{"compound": "isolated F atom on a single WS2 layer", "method": "DFT (PBEsol)", "remark": "the same calculation in r2SCAN+rVV10 missed its lab check on barriers", "ΔE_hop, easy direction [eV]": 0.436}
{"compound": "isolated Al adatom on Mo(110) under 1.5% biaxial tensile strain", "method": "r²SCAN+rVV10", "remark": "not checked against measurements", "ΔE_hop, easy direction [eV]": 0.500}